First-principles data

According to LDA, Ta2CB (P-6m2, no. 187) has a formation energy of -0.4 eV atom⁻¹.
According to HSE, ScB3N4 (P-4m2) has a frequency of the lowest Γ-point optical mode (negative values denote imaginary frequencies) of 49.75 cm^-1.
According to GGA-PBEsol, Cd2HgZn3S6 (P3m1, no. 156) ((10-10) biaxial strain, ε = +1%) has a strain energy per atom of 1.442 meV atom⁻¹ and an avg. in-plane stress (+ = tension) of 1.049 GPa.
At the HSE level, TiPtAu (P4/nmm, no. 129) shows a mean atomic volume of 16 A^3/atom.
According to r²SCAN, Sr2CaWO6 (I4/m, no. 87) has a formation energy of -3.1 eV atom⁻¹.
When ZrO2 (phase not stated) at ambient pressure is measured, the longitudinal speed of sound is 7020 m/s (ceramic, sample density 5.70 g/cm3) and the transverse speed of sound is 3660 m/s (ceramic, sample density 5.70 g/cm3). When ZrO2 (tetragonal, P42/nmc) at ambient pressure is measured, the Poisson's ratio is 0.32 (ceramic). According to PET-OMAD-S (machine-learned potential), ZrO2 (P4_2/nmc, no. 137) (under 20 GPa pressure) has a second-order elastic constant C44 of 82.94 GPa, a Hill-averaged Poisson ratio of 0.313, an aggregate compressional wave velocity VP of 8.200 km s⁻¹, a shear sound speed (polycrystalline) of 4.280 km s⁻¹ and a θD from elastic constants of 658.5 K.
According to PBEsol+DMFT, Ti3Ir2NiAl3 (P-62m, no. 189) ((0001) biaxial strain, ε = +1.5%) has a maximum PM-phase persistent d-shell moment of 0.079 μ_B, a largest equal-time local magnetic moment of any d shell of 1.576 μ_B and an effective mass enhancement of 1.130.
According to GGA-PBEsol, SrPt3Tl2 (P6/mmm, no. 191) has a second-order elastic constant C33 of 241.7 GPa, a second-order elastic constant C44 of 36.63 GPa, a Hill-averaged Poisson ratio of 0.322, an aggregate compressional wave velocity VP of 3.563 km s⁻¹, a shear sound speed (polycrystalline) of 1.827 km s⁻¹ and a θD from elastic constants of 220.1 K.
At the r²SCAN level, Sc6SiGeC2 (Fm-3m, no. 225) shows a mean atomic volume of 17 A^3/atom.
When unstrained Ti (hexagonal) is measured, the band gap is 0 eV (a metal, no gap). According to SG4, Ti (P6/mmm, no. 191) (under uniaxial strain of +2.4% in the [1-100] direction, other dimensions fixed) has a calculated E_gap of 0.0 eV.
At the GGA-PBEsol level, Ru4Al3Ga (Im-3m) shows a bulk modulus B0 of 223 GPa.
According to r2SCAN+D3(BJ), PtBr3I (C2/m, no. 12) has a bulk modulus B0 of 26 GPa.